We ran r2SCAN+U on AuVMoO6 [P21/m] and found that its net magnetization is 0.0 μB per atom.

When YbHf2N2 [R-3m] is calculated with r²SCAN, the net magnetization is 0.0 μB per atom.

We ran r²SCAN on Ba2PbB6O12 [R-3, No. 148] and found that its net magnetization is 0.0 μB per atom.

When LiBC [P63/mmc, No. 194] is calculated with r2SCAN+rVV10, the net magnetization is 0.0 μB per atom.

We ran r²SCAN on Al8Si3C9 [R-3] and found that its net magnetization is 0.0 μB per atom.

We ran r²SCAN on Y6N7 [Cm, No. 8] (remark: the magnetic order is undecided) and found that its net magnetization is 0.1 μB per atom.

When TlHf2N3 [P21/m, No. 11] is calculated with r²SCAN, the net magnetization is 0.0 μB per atom.

When TiMnP [Pnma, No. 62] is calculated with r²SCAN, the net magnetization is 0.7 μB per atom.

We ran GGA-PBEsol on TmHfN2 [R-3m, No. 166] (remark: 4f moments left out) and found that its net magnetization is 0.0 μB per atom.

We ran r²SCAN on Ti6TaC7 [R-3] and found that its net magnetization is 0.0 μB per atom.

When Ba2YCu2Si2 [R-3m, No. 166] is calculated with rev-vdW-DF2, the net magnetization is 0.0 μB per atom.

We ran r²SCAN on Zr3N [R-3c, No. 167] and found that its net magnetization is 0.0 μB per atom.

When CuBe4Te3SeI [P1, No. 1] is calculated with HSE, the net magnetization is 0.0 μB per atom.

We ran r²SCAN on CsAuO2 [Cmcm, No. 63] and found that its net magnetization is 0.0 μB per atom.

We ran r²SCAN on V2MnCo2Si [I41/amd, No. 141] (remark: the magnetic order is undecided) and found that its net magnetization is 0.0 μB per atom.

We ran r²SCAN on Al3O4(OH) [C2, No. 5] and found that its net magnetization is 0.0 μB per atom.